Simulation summary

Crystal	Space group	Theory	Result
Rb5AuF8	I-4	r²SCAN	energy above hull 44 meV/atom; cohesive energy 3.45 eV/atom; density 4.51 g/cm³; formation energy with spin-orbit coupling -2.442 eV/atom
Ba2ZrOSe3	Immm	r2SCAN+rVV10	electron density of states mass 0.70 m_e; effective density of conduction states at 300 K 1.5e+19 per cm³; distance to the next conduction band 0.57 eV; hole mass 0.60 m_e; hole density of states mass 0.69 m_e; effective density of valence states at 300 K 1.4e+19 per cm³
Mn5Si3	Cmmm	r²SCAN	plasma frequency 1.85 eV; rms Fermi velocity 1.68 ×10⁵ m/s; resistivity times mean free path 25.9 ×10⁻¹⁶ Ω m²; lowest plasma frequency 1.71 eV; highest plasma frequency 1.96 eV; resistivity times mean free path along best axis 22.7 ×10⁻¹⁶ Ω m²
K5Eu3Cl12	P-62m	r2SCAN+rVV10	formation energy -2.54 eV per atom
conichalcite CaCu(AsO4)(OH)	-	r²SCAN	formation energy -1.76 eV per atom
CsTlMnCl4	P21/m	HSE	sizes of the largest moments within atomic spheres (Mn) 4.29 μB
PbTbCuSe3	Pnma	r²SCAN	electron mass (along b) 0.46 m_e; electron mass (along c) 0.47 m_e; electron mass (along a) 2.1 m_e
Mg6InGa6	Immm	r²SCAN	reflectance (450 nm) 81 %; reflectance (550 nm) 83 %; reflectance (633 nm) 86 %; reflectance (650 nm) 87 %